Calculated properties

With PET-MAD-S 1.6 (machine-learned potential), we obtain for AgHfMg4 (P4/mmm) a lowest optical phonon at the zone centre (negative if imaginary) of 56.98 cm⁻¹.

With PET-MAD-S 1.6 (machine-learned potential), we obtain for BaCuLaSe3 (Cmcm) a lowest optical phonon at the zone centre (negative if imaginary) of 43.85 cm⁻¹.